Relaxed structures from a DFT study of one impact of a neutral 25 eV He atom on bare W(100); incident along the normal, on a line that passes 1.86 Å from W at the top and 1.91 Å from W at the top

They can include metastable forms, forms that only their symmetry keeps from distorting, and reference structures, such as a clean host or a free molecule. Many lattices were held, and may come from another functional. Learned potentials proposed many of the starting structures, and made any amorphous part.

A slab after an impact (1 He and 64 W atoms), relaxed in r2SCAN with the first 8 atoms held:
65
Lattice="0 8.9415 0 -8.9415 -4.4708 0 0 0 25.1" pbc="T T F"
W -4.471 -2.235 2
W -6.706 0 2
W -2.235 0 2
W -4.471 2.235 2
W 0 2.235 2
W -6.706 4.471 2
W -2.235 4.471 2
W 0 6.706 2
W -6.711 -2.234 3.382
W -4.472 -0.001 3.362
W -6.704 2.238 3.38
W -2.231 2.23 3.376
W -8.936 4.469 3.382
W -4.474 4.476 3.376
W -0.003 4.467 3.38
W -2.233 6.707 3.363
W -8.939 -2.232 5.04
W -6.719 0.004 5.03
W -2.229 0.007 5.033
W -8.93 2.232 5.03
W -4.474 2.248 5.028
W -6.708 4.467 5.039
W -2.232 4.459 5.029
W -4.476 6.698 5.034
W -4.548 0.077 6.498
W -2.159 6.631 6.501
W -6.715 -2.238 6.579
W -8.933 -0.011 6.586
W -6.714 2.246 6.585
W -2.235 2.244 6.582
W -8.931 4.474 6.579
W -4.47 4.461 6.582
He -3.36 -1.107 7.448
W -8.925 -2.222 8.197
W -6.706 0 8.2
W -8.94 2.235 8.2
W -4.468 2.234 8.202
W -6.719 4.458 8.196
W -2.237 4.472 8.202
W -2.134 0.106 8.27
W -4.567 6.601 8.269
W -6.718 -2.227 9.786
W -8.939 -0.013 9.764
W -4.474 -0.012 9.769
W -6.707 2.248 9.763
W -2.225 2.27 9.778
W -4.48 4.436 9.778
W -8.926 4.463 9.785
W -2.232 6.718 9.767
W -8.94 -2.263 11.386
W -6.71 0.037 11.369
W -2.24 0.044 11.393
W -8.936 2.199 11.366
W -4.461 2.191 11.386
W -6.706 4.498 11.386
W -2.245 4.515 11.385
W -4.465 6.661 11.395
W -6.722 -1.942 12.877
W -8.907 -0.256 12.873
W -4.463 -0.275 12.861
W -6.746 2.49 12.87
W -2.22 2.527 12.869
W -8.926 4.178 12.875
W -4.484 4.182 12.868
W -2.235 6.981 12.861
